Computed values

[rev-vdW-DF2] atomic N adsorbed as a layer on the Si- and Ti-terminated (0001) face of Ti5Si3, 4.2 N/nm² (remark: this method missed its lab check on pure metals; metastable, as a structure with one of the layer's atoms under the surface lies lower): mean adsorption energy per N atom (N taken from gaseous NH3 minus 3/2 H2, negative if exothermic) = -0.90 eV
[r2SCAN+rVV10 on rescaled rev-vdW-DF2 geometries] chemisorbed atomic N layer on the Ru(10-11) surface, 10.6 N/nm² (remark: the same calculation in rev-vdW-DF2 missed its lab check on pure metals; metastable, as a structure with two adatoms bonded lies lower): mean adsorption energy per N atom (N taken from gaseous NH3 minus 3/2 H2, negative if exothermic) = 0.46 eV
[rev-vdW-DF2] N/NbSi2(10-12) with Si termination, N present as an atomic layer, 4.9 N/nm² (remark: this method missed its lab check on pure metals): mean adsorption energy per N atom (N taken from gaseous NH3 minus 3/2 H2, negative if exothermic) = -0.25 eV